DFT results

At the r2SCAN+rVV10 level, the α-BiTaO4(010)/perovskite GdScO3(110) interface shows an interfacial work of separation of 1.31 J m⁻², a minimum distance across the interface d_min of 2.22 Å and an interfacial dipole energy of 0.29 eV.

According to r2SCAN+rVV10, Pm-3m ZrRu(111) on R-3c Al2O3(0001) (remark: this method failed a lab check: work of separation) has an interfacial work of separation of 3.50 J m⁻².

At the r2SCAN+rVV10 level, the cubic NbRuSb(110)/cubic BeSe(110) interface shows an interfacial work of separation of 1.04 J m⁻², a minimum distance across the interface d_min of 2.41 Å and an interfacial dipole energy of -0.53 eV.

At the r2SCAN+rVV10 level, P-3m1 Ho2O2Se(0001) on P63mc ZnO(0001)A shows an interfacial work of separation of 1.98 J m⁻², a minimum distance across the interface d_min of 1.99 Å and an interfacial dipole energy of -1.05 eV.